Simulation summary

Compound; Space group; Case; Theory; Remark; Result
Cu; Fm-3m; Ni on Cu's site next to a vacancy of Cu, in the lowest form on its migration path; DFT-r2SCAN; "a rival form or path lies close; the same calculation in PBEsol missed its lab check"; isotropic elastic dipole (positive for lattice expansion) -5.2 eV
Ag; Fm-3m; Zn on Ag's site; DFT-PBEsol; this method missed its lab check; isotropic elastic dipole (positive for lattice expansion) -1.8 eV
CsCl-type RuAl; -; substitutional Sn impurity at the Ru site; RPBE; not checked against measurements; isotropic elastic dipole (positive for lattice expansion) 11.1 eV
zinc blende Si0.5Ge0.5; -; interstitial Ca, atomically ordered alloy, minimum-energy site along the migration pathway; DFT-PBEsol; not checked against measurements; principal value of the isotropic elastic dipole tensor, P, for q = +2 and E_F = E_VBM (positive = expansive) 13.3 eV
B2 NiAl; Pm-3m; vacancy of Ni; DFT-PBEsol; not checked against measurements; isotropic elastic dipole (positive for lattice expansion) -3.3 eV
bcc Ta; -; substitutional Be; DFT-r2SCAN; the same calculation in PBEsol missed its lab check; isotropic elastic dipole (positive for lattice expansion) -8.5 eV
face-centered cubic Pt; -; interstitial F, most stable configuration on the diffusion path; RPBE; the same calculation in PBEsol missed its lab check; isotropic elastic dipole (positive for lattice expansion) 25.4 eV
cubic BAs; F-43m; Si on As's site, in its lowest form at each charge; DFT-HSE06; not checked against measurements; principal value of the isotropic elastic dipole tensor, P, for q = -1 and E_F = E_VBM (positive = expansive) -1.8 eV
diamond cubic Si; Fd-3m; Zn on Si's site, in its lowest form at each charge; DFT-r2SCAN; -; principal value of the isotropic elastic dipole tensor, P, for q = -2 and E_F = E_VBM (positive = expansive) 0.6 eV
diamond-cubic Ge; Fd-3m; Sn on Ge's site, in its lowest form at each charge; DFT-HSE06; -; isotropic elastic dipole in charge state 0 (positive for lattice expansion) 4.8 eV
α-W; -; W vacancy, most stable configuration on the diffusion path; DFT-r2SCAN; the same calculation in PBEsol missed its lab check; isotropic elastic dipole (positive for lattice expansion) -10.9 eV
3C-SiC; No. 216; Si vacancy, lowest-energy configuration for each charge state; DFT-HSE06; not checked against measurements; principal value of the isotropic elastic dipole tensor, P, for q = -1 and E_F = E_VBM (positive = expansive) 3.6 eV
zinc blende BN; -; substitutional Mn impurity at the B site, lowest-energy configuration for each charge state; DFT-r2SCAN; not checked against measurements; principal value of the isotropic elastic dipole tensor, P, for q = -1 and E_F = E_VBM (positive = expansive) 28.5 eV
NiSi2; Fm-3m; Al on Ni's site; DFT-r2SCAN; not checked against measurements; isotropic elastic dipole (positive for lattice expansion) 13.3 eV
C; Fd-3m; B on C's site, in its lowest form at each charge; DFT-HSE06; -; principal value of the isotropic elastic dipole tensor, P, for q = -1 and E_F = E_VBM (positive = expansive) 5.3 eV
periclase (MgO); -; substitutional Ga impurity at the Mg site, lowest-energy configuration for each charge state; DFT-r2SCAN; not checked against measurements; principal value of the isotropic elastic dipole tensor, P, for q = -1 and E_F = E_VBM (positive = expansive) 14.9 eV
bcc Fe; -; substitutional Be; DFT-PBEsol; the same calculation in RPBE missed its lab check; isotropic elastic dipole (positive for lattice expansion) -4.7 eV
zinc blende InP; -; substitutional Na impurity at the In site, lowest-energy configuration for each charge state; DFT-r2SCAN; -; principal value of the isotropic elastic dipole tensor, P, for q = -2 and E_F = E_VBM (positive = expansive) 2.8 eV
rock salt TiC; -; substitutional Si impurity at the Ti site; RPBE; not checked against measurements; isotropic elastic dipole (positive for lattice expansion) -4.6 eV
Mo; No. 229; substitutional Nb; DFT-PBEsol; this method missed its lab check; isotropic elastic dipole (positive for lattice expansion) 3.3 eV
rock-salt ZrN; Fm-3m; S on N's site; DFT-r2SCAN; not checked against measurements; isotropic elastic dipole (positive for lattice expansion) 18.6 eV
Au; No. 225; Pd–vacancy pair (V_Au–Pd_Au), most stable configuration on the diffusion path; DFT-PBEsol; "a rival form or path lies close; this method missed its lab check"; isotropic elastic dipole (positive for lattice expansion) -10.3 eV
Co; Fm-3m; Ni on Co's site; RPBE; this method missed its lab check; isotropic elastic dipole (positive for lattice expansion) -0.1 eV
fcc Al; -; substitutional Sb; DFT-PBEsol; this method missed its lab check; isotropic elastic dipole (positive for lattice expansion) 6.3 eV
fluorite-type CoSi2; -; substitutional Sn impurity at the Co site; RPBE; not checked against measurements; isotropic elastic dipole (positive for lattice expansion) 22.7 eV
rock salt TiN; No. 225; substitutional Si impurity at the Ti site; DFT-r2SCAN; not checked against measurements; isotropic elastic dipole (positive for lattice expansion) -5.1 eV
zinc blende AlAs; -; H–Si complex (H_i–Si_Al), lowest-energy configuration for each charge state; DFT-HSE06; not checked against measurements; isotropic elastic dipole in charge state 0 (positive for lattice expansion) -1.2 eV
Ni; Fm-3m; Mg on Ni's site; DFT-PBEsol; the same calculation in RPBE missed its lab check; isotropic elastic dipole (positive for lattice expansion) 6.2 eV
fcc Ir; No. 225; substitutional Ge; RPBE; the same calculation in PBEsol missed its lab check; isotropic elastic dipole (positive for lattice expansion) 1.1 eV
zinc blende GaAs; No. 216; As-on-Ga antisite, lowest-energy configuration for each charge state; DD-r2SCAN; -; isotropic elastic dipole in charge state 0 (positive for lattice expansion) 5.2 eV
L12 Al3Sc; Pm-3m; vacancy of Sc; DFT-PBEsol; not checked against measurements; isotropic elastic dipole (positive for lattice expansion) -3.3 eV
B1 TaC; -; substitutional Si impurity at the Ta site; DFT-r2SCAN; not checked against measurements; isotropic elastic dipole (positive for lattice expansion) -7.2 eV